According to r2SCAN+rVV10, averaged at 300 K, chalcopyrite-type ZnSiP2 has a mean hole effective mass mh* of 0.46 m_e. Measurements on it find a hole mass of 0.4 m_e.

At the r2SCAN, from the optical spectrum level, BaMg2Ge2 (space group I4/mmm) shows a Drude plasma frequency of 1.99 eV.